Ca-Cu-Al compound CaCuAl (space group Imma)
functional: r²SCAN
net moment: 0.0 μB/atom

V7Li2Si4S16 (space group P1)
functional: r2SCAN+rVV10
volume: 18 Å³/atom

Ti5Si3N (space group P6_3/mcm)
functional: r²SCAN
mean surface energy of the equilibrium shape: 2.22 J/m²
share of the equilibrium shape on its main form of face: 46 %
flatness of the equilibrium shape: 1.11
elongation of the equilibrium shape: 1
sphericity of the equilibrium shape: 0.97
formation energy of a 5 nm particle: -0.862 eV per atom

CuGaGe2P4 (space group I-4)
functional: r2SCAN+rVV10
shear modulus: 60 GPa
Young's modulus: 149 GPa

lithium copper telluride LiCuTe (space group F-43m)
functional: r2SCAN+rVV10
energy of formation: -0.6 eV/atom

In4Mo6Mg2Sc3C6 (space group P-3c1)
functional: r²SCAN
density: 6.67 g/cm³
energy above competing phases: 46 meV/atom
cohesive energy: 5.27 eV/atom
states at Fermi level: 0.42 per eV per atom

GeSi2 (space group Cmcm)
functional: HSE
calculated band gap: 0.8 eV

strontium calcium molybdenum oxide SrCa2MoO6 (space group P-1)
functional: r2SCANh
calculated band gap: 3.8 eV

manganese titanium oxide Mn2Ti3O8 (space group P4_332)
functional: HSE
net moment: 0.0 μB/atom

aluminum uranium oxide Al2UO6 (space group P-31m), (11-22) facet
functional: HSE06, as a correction to r2SCAN
ionisation energy by HSE06: 8.41 eV
electron affinity by HSE06: 5.19 eV

(210)-oriented SnZn2SiN4 surface (space group Pc)
functional: r2SCAN+rVV10
remark: may be polar
surface energy: 2.1 J/m2

W-Mn-Ir compound WMnIr2 (space group P4/mmm)
functional: r²SCAN
root-mean-square Fermi velocity: 5.22 10⁵ m/s
plasma frequency along a: 5.67 eV
plasma frequency along b: 5.67 eV
plasma frequency along c: 2.55 eV

YAgS4 (space group P4/nbm)
functional: HSE
calculated least direct gap: 2.31 eV
calculated band gap with spin-orbit coupling: 1.59 eV

Hg2SnS4 (space group I-4), (110) surface
functional: r2SCAN+rVV10
remark: perhaps lowered by a distortion
surface energy: 0.5 J/m2

V4O9 (space group C2/m)
functional: r²SCAN
shear modulus: 71 GPa
Young's modulus: 186 GPa

Pd4Ni9SiTe25 (space group P3)
functional: r²SCAN
volume: 24 Å³/atom

Bi12GeO20 (space group I23)
functional: r2SCAN+rVV10
energy of formation: -1.4 eV/atom

titanium cobalt germanide TiCoGe (space group P4/nmm)
functional: r²SCAN
energy of formation: -0.5 eV/atom

Zn3TeO6 (space group Ia-3)
functional: r²SCAN
net moment: 0.0 μB/atom

rubidium lithium selenide RbLiSe (space group P4/nmm)
functional: the study of doping limits (r2SCAN+rVV10, against HSE06's band edges)
p-type doping limit above the valence-band top: -0.43 eV
n-type doping limit below the conduction-band bottom: -0.04 eV

Cs10Si4Te3 (space group R3m)
functional: r²SCAN
bulk modulus: 9 GPa

hafnium tin oxide HfSn2O6 (space group Pmma), (001) facet
functional: r²SCAN
surface energy: 1.3 J/m2

K-Pd-Hg compound K2PdHg2 (space group Cmce)
functional: optB86b-vdW
net moment: 0.0 μB/atom

Cr11Se18 (space group P2/m), (001) surface, slab: large
functional: RPBE
adsorption energy of H by RPBE: -0.19 eV
adsorption energy of OH by RPBE: 0.94 eV
adsorption energy of H less that of OH by RPBE: -1.13 eV

(100)-oriented Ag8SrBa3Si4S16 surface (space group P-42m)
functional: r2SCAN+rVV10
surface energy: 0.5 J/m2

hafnium nitride Hf8N5 (space group P-4m2)
functional: r²SCAN
energy of formation: -1.5 eV/atom

Zr-Mn-Al-Sn compound ZrMn6AlSn5 (space group P-6m2), pair: Mn Sn
functional: a learned potential
cost of the cheapest exchange of two atoms by a learned potential, in cells that it relaxed and DFT didn't: 2.00 eV
height of the lowest other order in the smallest cells, or in any if it lies clearly below the crystal, by a learned potential, in cells that it relaxed and DFT didn't: 139 meV per atom

thorium osmium phosphide ThOs2P2 (space group P3_221), (20-21) facet
functional: r²SCAN
remark: may be polar
surface energy: 1.7 J/m2

Fe8Ca7LiTe8O48 (space group P1)
functional: r2SCAN+U
shear modulus: 46 GPa
Young's modulus: 118 GPa

(010)-oriented CuBS2 surface (space group Pca2_1)
functional: r2SCAN+rVV10
surface energy: 0.5 J/m2

calcium tin arsenide Ca4SnAs4 (space group P-42_1c)
functional: r2SCANh
calculated band gap: 1.5 eV

BeGeN2 (space group Pna21)
functional: r²SCAN
energy of formation: -0.8 eV/atom